Within r2SCAN meta-GGA, N4 Ti2 Zr1 (space group Cmcm, #63) is found to have a B0 of 260 GPa. Al31 Bi16 Cu1 P16 (space group C2, #5) was studied in r²SCAN+rVV10, where its B0 equals 66 GPa. Within r2SCAN meta-GGA, As2 Rh1 (space group P2_1/c, #14) is found to have a B0 of 147 GPa. Within r²SCAN+rVV10, YInSe3 (space group Pnma) is found to have a B0 of 62 GPa. Within r2SCAN meta-GGA, Mg14CdSn (space group P-6m2) is found to have a B0 of 42 GPa. Within r2SCAN meta-GGA, Pt1 Sr2 Zn3 (space group Cm, #8) is found to have a B0 of 43 GPa. Within r2SCAN meta-GGA, C1 Fe6 Ga2 (space group P4/mmm, #123) is found to have a B0 of 156 GPa. Within r²SCAN+rVV10, stannite Cu2CdGeSe4 (space group I-42m, #121) is found to have a B0 of 68 GPa. Within r²SCAN+rVV10, Ge1 Hf1 Ta1 (space group I4/mmm, #139) is found to have a B0 of 171 GPa. Ba3Ag3Cd2 (space group Cmcm) was studied in r2SCAN meta-GGA, where its B0 equals 28 GPa. Bi1 Ho1 S3 (space group R3c, #161) was studied in r²SCAN+rVV10, where its B0 equals 69 GPa. Sr3Ni2Ga3 (space group C2/m) was studied in r2SCAN meta-GGA, where its B0 equals 42 GPa. Within r²SCAN+rVV10, Bi1 Lu1 Te3 (space group R-3m, #166) is found to have a B0 of 28 GPa. Ag(C4H6N2S)(NO3) (space group P-1, #2) was studied in r²SCAN+rVV10, where its B0 equals 20 GPa. Sr6P3N (space group R-3) was studied in r2SCAN meta-GGA, where its B0 equals 36 GPa. O32 Ru1 S7 Te8 (space group P1, #1) was studied in r2SCAN meta-GGA, where its B0 equals 23 GPa.